First-principles data

| Crystal | System | Theory | Remark | d_min(Fe-Fe) in the cluster [angstrom] | Closest contact with a surface N atom [angstrom] | Cluster net charge from Bader analysis [e] | net Hirshfeld spin moment of the cluster [μ_B] | Adhesion energy of the cluster to the support, without cluster relaxation energy (positive = attractive) [eV] |
|---|---|---|---|---|---|---|---|---|
| Fe_2 on TiN(111):NH, with NH in all sites of the next N layer | most stable three-dimensional or standing geometry | r2SCAN+rVV10 | an idealized termination | 2.24 | 1.98 | 0.66 | 6.7 | 3.01 |